Simulation summary

Pt$_3$Pd$_9$Nb$_4$ in Cm
functional: r²SCAN
formation energy: -0.5 eV per atom